Calculated properties

Task: estimate the hybrid DFT (HSE06) result for Au2HgGeS4 in I-42m, tetragonal (on the lattice of Ag2HgGeS4).
Answer: calculated band-gap energy 0.27 eV

Q: What does HSE12s give for HfWNbC3 in P3m1?
A: The calculated band-gap energy is 0.00 eV.